Calculated properties

Compound  Space group  Theory  Result
Mg3 Se5 Sn2  R-3m  r2SCAN+D3(BJ)-ATM  hole mass (harmonic mean over directions) 0.316 m_e
C1 F1 Sr1  C2/m  r2SCAN  static permittivity 7.3